Calculated properties

WSb2O8 (space group Cmcm) by HSE06 -> calculated band-gap energy 2.38 eV
cubic Ag3Al2V3O12 (space group #230) by HSE06 -> calculated band-gap energy 3.45 eV
orthorhombic TiMnSb (space group #62) by r2SCAN -> calculated band-gap energy 0.00 eV
tetragonal NaBa4Cu3S4F4 (space group #111) by HSE06 -> calculated band-gap energy 3.03 eV
monoclinic Ag2CdSiSe3S (space group #8) by HSE06 -> calculated band-gap energy 1.52 eV
tetragonal AgGa5S8 (space group #111) by r2SCAN+rVV10 -> calculated band-gap energy 1.64 eV
monoclinic CsMgScSe2S (space group #11) by HSE06 -> calculated band-gap energy 3.00 eV
orthorhombic Al2Te2S (space group #44) by r2SCAN+rVV10 -> calculated band-gap energy 2.64 eV
monoclinic Fe2Co2Al7 (space group #12) by r2SCAN -> calculated band-gap energy 0.00 eV
orthorhombic Ba2O (space group #72) by r2SCAN -> calculated band-gap energy 0.00 eV
tetragonal Zr3Ge2O10 (space group #88) by HSE06 -> calculated band-gap energy 5.65 eV
cubic HgIr2Se4 (space group #227) by HSE06 -> calculated band-gap energy 1.32 eV
rhombohedral Sc5O2N3 (space group #166) by r2SCAN -> calculated band-gap energy 0.00 eV
tetragonal La3BiO3 (space group #136) by r2SCAN+rVV10 -> calculated band-gap energy 0.58 eV
chalcopyrite-type CuPN2 by r2SCAN -> calculated band-gap energy 2.13 eV
α-TiP (Ti(HPO4)2·H2O) by an optimally tuned hybrid -> calculated band-gap energy 6.47 eV
delafossite CuAlO2 (space group R-3m) by DD-r2SCANH with spin-orbit coupling -> calculated band-gap energy 3.95 eV
coesite (SiO2) (space group C2/c) by HSE06 -> calculated band-gap energy 7.71 eV; vs lab value: SiO2 (amorphous, fused silica): band gap = 8.9 eV
triclinic Bi2Sb3As3O12 (space group #2) by HSE06 -> calculated band-gap energy 3.65 eV
PbSnTe3 (space group Pnma) by HSE06 -> calculated band-gap energy 0.00 eV
cubic SrPdSe (space group #216) by HSE06 -> calculated band-gap energy 0.61 eV
cubic Mg6TiSe8 (space group #225) by HSE06 -> calculated band-gap energy 1.72 eV
cubic NaY3GeS3 (space group #214) by HSE06 -> calculated band-gap energy 0.35 eV
CdBeTe2 (space group Pna21) by HSE06 -> calculated band-gap energy 2.74 eV